{"compound": "NTi", "space_group": "Fm-3m", "system": "ordered alloy with V on 1 of 8 Ti sites, neutral Ti7VN8 cell of symmetry Fm-3m", "method": "DFT-r2SCAN", "mean a-axis lattice parameter in terms of the host cell [angstrom]": 4.225, "V magnetic moment [μ_B]": 1.55}
{"compound": "Ru", "space_group": "P63/mmc", "system": "ordered alloy with Ca on 1 of 16 Ru sites, neutral Ru15Ca cell of symmetry P-6m2", "method": "DFT-r2SCAN", "mean a-axis lattice parameter in terms of the host cell [angstrom]": 2.730, "c_avg (host-cell basis) [angstrom]": 4.335}
{"compound": "Cu", "space_group": "Fm-3m", "system": "ordered alloy with Nb on 1 of 16 Cu sites, neutral Cu15Nb cell of symmetry Im-3m", "method": "DFT-r2SCAN", "mean a-axis lattice parameter in terms of the host cell [angstrom]": 3.626}
{"compound": "Mo", "space_group": "Im-3m", "system": "ordered alloy with Os on 1 of 16 Mo sites, neutral Mo15Os supercell, space group Pm-3m", "method": "RPBE", "mean a-axis lattice parameter in terms of the host cell [angstrom]": 3.169}